Calculated properties

formula, symmetry, system, theory, remark, workfunction [eV]
TiPdSi, Pnma, "(001)-oriented surface, 14.7 Å slab", HSE06, -, 3.92
Fe4PtPd2Ni3, P4mm, "(110)-oriented surface, 3.7 Å slab", HSE06, -, 4.58
TlFeS2, C2/m, "(100) surface, 15.1 Å film", r2SCAN, not the ground state; doubtful, 4.02
CrIr, P-6m2, "(11-20)-oriented surface, 6.6 Å slab", LDA, -, 4.93